Computed values

We ran vdW-DF-cx on LaPdGeP (P4/nmm) and found that its computed electronic band gap is 0.0 eV.
When a substitutional Mo impurity at the Te site (Mo_Te) in alpha-TeO2 (P41212) (doped with 25% molybdenum) is calculated with mBJ, the net spin magnetization integrated over the cell is 2 Bohr magnetons and the highest spin moment of any atom is 1.691 Bohr magnetons.